Simulation summary

formula & space group & method & result \\
\hline
C$_{10}$H$_{14}$CoN$_{8}$O$_{2}$ & C2/m, monoclinic & r²SCAN+rVV10 & electron effective mass for density of states calculations 16 mₑ; effective DOS N$_{c}$ (T = 300 K) 1.6e+21 cm⁻³; E(next same-spin CB) − E(lowest CB) 1.47 eV; m$_{h}$* 19 mₑ; DOS effective mass m*$_{DOS}$ (holes) 12 mₑ; effective DOS N$_{v}$ (T = 300 K) 1e+21 cm⁻³ \\
Tl2PuGeSe4 & P2/m & HSE & calculated E$_{gap}$ 0.30 eV \\